First-principles data

Crystal  Symmetry  Functional  Result
hexagonal SrCsAs  P-62m  r2SCAN+rVV10  formation energy -0.84 eV/atom
tetragonal Os2LaSi2  I4/mmm  GGA-PBEsol  resistivity at 300 K of a square wire 8 nm wide 19.7 μΩ cm
LuAgBi2  P4/nmm  linear response in PBEsol  electron-phonon coupling λ 0.36
hexagonal VNaSb2  P-6m2  r2SCAN+rVV10  net magnetic moment 0.07 μB/atom
orthorhombic AlAgGe  Ima2  r2SCAN, for the best-conducting or the mean polarisation  energy of the lowest plasmon for the best-conducting or the mean polarisation 13.92 eV
Rb2H2TeSe  Pm  r²SCAN  electronic permittivity by r2SCAN 3.89
hexagonal SnNiFe  P6_3/mmc  r²SCAN  volume 14.3 Å³/atom
tetragonal ZrNa6O5  I4mm  r2SCAN, for one domain at 0 K  size of the longitudinal piezoelectric coefficient d along c 6.6 pC/N